Simulation summary

- monoclinic TaW3S4Se4 (space group Pm), Bi on the W site (Bi_W) (site 3 of 3), 1 in every 6 substituted: PET-OMAD-S (machine-learned potential) (remark: doubtful: it includes the strain energy of another functional's geometry) ΔE_sub 5.09 eV
- tetragonal Ba5InGa2 (space group I4/mcm), neutral Ar in an interstitial position (Ar_i), 32 atoms per supercell: TM D(E) averaged from about 0.4 eV below to about 0.4 eV above E_F 1.105 states/eV per atom